Calculated properties

DFT (PBEsol) gives a (110) MgO/BeO superlattice in the rock-salt structure (5 and 1 cation planes in turn, stress-free, space group Pm, pseudocubic axes a ≤ b) (remark: the same calculation in r2SCAN+rVV10 missed its lab check) a soft phonon frequency for polarization along a of 374 1/cm, a polar soft-mode frequency ωSM along b of 374 1/cm, a c-axis soft-mode frequency of 358 1/cm, a soft-mode fraction of the ionic dielectric constant along a of 0.15, a proportion of the ionic dielectric response along b arising from the soft phonon of 0.15 and a soft-mode fraction of the ionic dielectric constant along c of 0.49.

r2SCAN-D4//ωB97X-D3(BJ) gives the gas-phase dissociative ionization e⁻ + Sb(OEt) → Sb⁺ + OEt + 2 e⁻ (remark: not checked against measurements; an atom's spin-orbit lowering may be too small; a structure keeps a stray imaginary mode) a 0 K thermochemical threshold energy of 11.25 eV.

DD-PBE0 on HSE06 geometries gives the N–vacancy complex (NO–VGa) in beta-gallium oxide (charge +3, spin 1/2, on the Ga site with 4 O at a mean 1.84 Å and the O site with 3 Ga at a mean 1.91 Å, about Cs symmetry, nucleus: Ga with 5 O at 1.89 to 2.05 Å, 3.52 Å from the atom with the most spin, mean of 2 alike) a CQ(⁶⁹Ga) of 30.1 MHz and a local spin population from Voronoi analysis of 0.004 electrons.

DFT (r2SCAN) predicts that N substituting for O in a stack of orthorhombic Hf0.5Zr0.5O2 sandwiched between TiN(111) electrodes (distance to the outermost electrode plane 1.4 Å, interface 2, neighbours: 2 Hf, 3 Ti, sheet density 6.3×10¹³ cm⁻²) (remark: one site in one model; not checked against measurements) has an E^f at EF of the metal electrode, vs. N2 and O2 molecules of 1.98 eV.

DFT (PBEsol) gives rutile TiO2 with 1 Sr for Ti and 2 Ta for Ti in 8 formula units (lowest arrangement found, stress-free, space group Cm, the ideal rutile cell's axes a ≤ b) (remark: the same calculation in PBEsol on the r2SCAN+rVV10 structure missed its lab check) an electronic contribution to the permittivity along a of 5.07, an optical dielectric constant along the b axis of 5.07 and an electronic (ion-clamped) permittivity along c of 6.01.

DFT (r2SCAN) gives a Zn atom (bonded to 4 O; 2.78 Å from the defect) at an O vacancy holding one H (charge -1; as H on metal; the missing O was bonded to 2 In and 2 Zn; nearest metals In at 1.6 Å, In at 1.9 Å, In at 2.5 Å, Zn at 2.5 Å and Zn at 2.8 Å) in amorphous phase of In-Ga-Zn-O with 5:1:6 cation stoichiometry (remark: such values missed their lab check; a learned potential made the glass; it may ionize in a larger cell; metals trap two of the electrons, and in HSE06 such forms are almost never as stable as charge +1; includes a lasting rearrangement of the glass) a ⁶⁷Zn quadrupole coupling constant (C_Q) of 29.3 MHz and a quadrupole asymmetry parameter η of 0.79.

DFT (r2SCAN) predicts that a Si dangling bond (backed by three Si, a centre of the Pb family) near the interface of Si4O5N2 on Si(001) (0.9 Å into the Si from interface 1, total charge 0, reaction: Si• + H2 → Si-H + H) (remark: one path at one site in one model; the released atom ends up bonded, not free; the reactants have a lower arrangement; the same calculation in HSE06 missed its lab check) has a barrier for the forward reaction of 0.15 eV and an EFS − EIS of -0.16 eV.

DFT (r2SCAN) gives an In atom (neighbours O at 2.08, 2.09, 2.18, 2.39 and 2.53 Å; nearest metal Zn at 3.24 Å; 1.98 Å from the defect) with the most spin in its sphere at an O vacancy (charge +1; the missing O was bonded to 3 In; nearest metals In at 2.0 Å, In at 2.0 Å, In at 2.2 Å, Ga at 3.5 Å and Zn at 3.7 Å) in amorphous phase of In-Ga-Zn-O with 3:1:2 cation stoichiometry (remark: a learned potential made the glass; this form is never the stable one in HSE06) an integrated s spin density within the atom's PAW sphere of 0.059 electrons, a p-orbital spin population in the atom's PAW sphere of 0.051 electrons and a d-orbital spin population in the atom's PAW sphere of 0.006 electrons.

r2SCAN+rVV10//rev-vdW-DF2 predicts that the elementary step PH* → H* + P* on the Ru/Si-terminated (110) surface of RuSi in the CsCl structure (remark: not checked against measurements) has a reaction energy with each species adsorbed separately of -0.13 eV.

DFT (LDA) gives yttrium-doped wurtzite Al0.75Sc0.25N (8.33% of cation sites) ((0001) film with εxx = εyy = +2% in the film plane, one Al32Sc12Y4N48 SQS supercell, all dipoles reversed together via the layered hexagonal structure) a switched charge density along c divided by two (Ps) of 92.1 μC/cm2.

r2SCAN+rVV10 gives a surface O atom (bonded to 2 H and Zr; donating an H bond to O; 0.9 Å above the adsorbate-free surface's top heavy atom) beside reacted MeSO3H (split into CH3O3S (on Zr) and H (on O)) on monoclinic ZrO2(-111) hydroxylated to 4.5 bridged OH groups/nm² (0.75 nm⁻² coverage) (remark: other products may be lower) a r(O-H) of 0.97 Å, a r(O-Zr) of 2.36 Å and a H-to-acceptor separation in the H bond donated to oxygen of 1.96 Å.

ωB97M-V/SMD//B3LYP-D4 predicts that the oxidation of the Si–Si bond in the silicon cluster model SiH2F-SiH3 by HO2⁻ in aqueous solution (stepwise oxidation mechanism, 3 additional explicit waters, etchant concentration 1 mol/L) (remark: this method missed its lab check) has an effective activation Gibbs energy at 25 °C (maximum rise above the lowest preceding minimum, reactants included) of 33.8 kJ mol⁻¹ and a per-bond log10 TST rate (rate in s⁻¹) for 1 M etchant at T = 25 °C of 6.9.